Computed values

We ran PBE on an atomically thin sheet of Tl₄HF₃ (remark: doubtful: the cell and its end members may not have kept one structure) and found that its energy of mixing from TlF and TlH as such sheets is 4.751 meV/atom.